When terbium calcium oxyborate(010) surface in Cm is calculated with HSE06, as a correction to r2SCAN (remark: from the mean of two faces 0.7 eV apart; a learned potential puts a cut that couldn't be used 0.31 J/m² lower; 4f levels left out), the depth of the HSE06 conduction band minimum below the vacuum level is 0.71 eV and the HSE06 ionization potential is 6.94 eV. We ran HSE06, as a correction to r2SCAN on double perovskite CaBa2TeO6(100) surface (remark: from the mean of two faces 0.9 eV apart; about 1.5 eV less on a face of like energy) and found that its depth of the HSE06 conduction band minimum below the vacuum level is 0.50 eV and its HSE06 ionization potential is 5.85 eV. We ran HSE06, as a correction to r2SCAN on the (201) surface of Ag2VO2(PO4) in C2/m (remark: the crystal distorts in a learned potential) and found that its depth of the HSE06 conduction band minimum below the vacuum level is 4.19 eV and its HSE06 ionization potential is 7.65 eV. When orthorhombic lanthanum dititanate(010) surface in Cmc2_1 is calculated with HSE06, as a correction to r2SCAN, the depth of the HSE06 conduction band minimum below the vacuum level is 2.95 eV and the HSE06 ionization potential is 7.50 eV. When the (001) surface of SrSm2Mo4O16 in C2/c is calculated with HSE06, as a correction to r2SCAN (remark: 4f levels left out), the depth of the HSE06 conduction band minimum below the vacuum level is 2.69 eV and the HSE06 ionization potential of the most stable surface is 7.61 eV. When double perovskite ScSr2SbO6(001) surface in P2_1/c is calculated with HSE06, as a correction to r2SCAN (remark: from the mean of two faces 1.7 eV apart), the depth of the HSE06 conduction band minimum below the vacuum level is 0.17 eV and the HSE06 ionization potential is 5.95 eV. When BCTSe(100) surface in Ama2 is calculated with HSE06, as a correction to r2SCAN (remark: about 0.9 eV more on a face of like energy), the depth of the HSE06 conduction band minimum below the vacuum level is 2.77 eV and the HSE06 ionization potential of the most stable surface is 4.40 eV. When CuSbS(201) surface in Pnma is calculated with HSE06, as a correction to r2SCAN, the depth of the HSE06 conduction band minimum below the vacuum level is 4.13 eV and the HSE06 ionization potential of the most stable surface is 4.84 eV. When barium metatantalate(0001) surface in P-31m is calculated with HSE06, as a correction to r2SCAN (remark: about 2.6 eV more on a face of like energy), the depth of the HSE06 conduction band minimum below the vacuum level is -0.58 eV and the HSE06 ionization potential is 5.41 eV. We ran HSE06, as a correction to r2SCAN on the (100) surface of LaPrS3 in Pnma (remark: 4f levels left out) and found that its depth of the HSE06 conduction band minimum below the vacuum level is 4.76 eV and its HSE06 ionization potential of the most stable surface is 6.41 eV. We ran HSE06, as a correction to r2SCAN on V2AgTlO6(110) surface in C2/c and found that its depth of the HSE06 conduction band minimum below the vacuum level is 4.22 eV and its HSE06 ionization potential is 8.12 eV. We ran HSE06, as a correction to r2SCAN on BiErSr2O6(001) surface in P2_1/c (remark: from the mean of two faces 1.3 eV apart; about 1.3 eV more on a face of like energy; 4f levels left out) and found that its depth of the HSE06 conduction band minimum below the vacuum level is 2.02 eV and its HSE06 ionization potential of the most stable surface is 5.99 eV. We ran HSE06, as a correction to r2SCAN on the (001) surface of Sr3WO6 in P21/c (remark: from the mean of two faces 0.8 eV apart; about 0.9 eV more on a face of like energy) and found that its depth of the HSE06 conduction band minimum below the vacuum level is 1.24 eV and its HSE06 ionization potential of the most stable surface is 5.84 eV. We ran HSE06, as a correction to r2SCAN on barium bromate(001) surface in C2/c (remark: about 0.9 eV less on a face of like energy) and found that its depth of the HSE06 conduction band minimum below the vacuum level is 2.41 eV and its HSE06 ionization potential of the most stable surface is 8.59 eV. When the (11-1) surface of monoclinic HfO2 in P21/c is calculated with HSE06, as a correction to r2SCAN, the depth of the HSE06 conduction band minimum below the vacuum level is 2.21 eV and the HSE06 ionization potential is 7.92 eV. In experiments on HfO2 (phase not stated), the electron affinity is 2.5 eV. We ran HSE06, as a correction to r2SCAN on WIn6O12(0001) surface in R-3 and found that its depth of the HSE06 conduction band minimum below the vacuum level is 4.33 eV and its HSE06 ionization potential is 8.04 eV.